First-principles data

ZnAl2S4 (P1)
functional: r2SCAN meta-GGA
elastic shear modulus: 15 GPa
Young's modulus: 36 GPa

RbTiTe2 (R-3m)
functional: r2SCAN meta-GGA
elastic shear modulus: 17 GPa
Young's modulus: 44 GPa